Within PBEsol on HSE06 bands + SOC, holes in the valence band of sapphire (alumina) is found to have a conductivity mass at 300 K (a) of 4.4 m_e and a conductivity mass at 300 K (c) of 2.5 m_e.